Calculated properties

DFT (r2SCAN) predicts that Rb_Ba in BaAuGe in P63/mmc (5.56% Rb substitution) has an electronic DOS in a window of about ±0.4 eV centered on the Fermi energy of 0.684 states/eV per atom. DFT (r2SCAN) predicts that the (10-10) surface of Hf2ZnC in P63/mmc (11.2 Å film) has an average nearest-neighbor distance of 2.343 Å, a z_max − z_min of the slab's atomic positions of 9.668 Å and a shortest interatomic distance of 2.196 Å. DFT (r2SCAN) gives Co4Al2Si3Ge in Cm an average volume per atom of 12.3 A^3/atom. r2SCAN+SOC gives a (10-10)-oriented surface of Y4PdZn2Al in R-3m (4.3-Å-thick slab) a WF of 3.15 eV. DFT (PBEsol) predicts that CoCuAl3 in R3m has an electronic DOS in a window of about ±0.2 eV centered on the Fermi energy of 0.695 states/eV per atom, a spin polarisation in the vicinity of the Fermi level of -35.50 % and a maximum atom-resolved spin moment of 0.927 μB. hybrid DFT (HSE06) gives a (001)-oriented surface of Sr2AgGe2 in C2/m (9.8-Å-thick slab) a calculated Eg of 0.00 eV. hybrid DFT (HSE06) gives neutral Co_Al (site 1 of 7) in CoAl3 in P-1 (Co-rich case, periodic cell with 32 atoms) (remark: doubtful: it includes the strain energy of another functional's geometry) an energy of formation of -0.16 eV. DFT (PBEsol) gives a (10-10)-oriented surface of La3CoGa3Ge2 in P-62m (12.4-Å-thick slab) an electronic DOS in a window of about ±0.2 eV centered on the Fermi energy of 0.553 states/eV per atom and a maximum atom-resolved spin moment of 0.000 μB.